At the r²SCAN level, a 2D form of Sn2GeTe5Se shows a formation energy of 0.0 eV/atom. According to MACE-MPA-0 (machine-learned potential), LuInAl2O6 (R3, rhombohedral) has a formation energy of -2.9 eV/atom.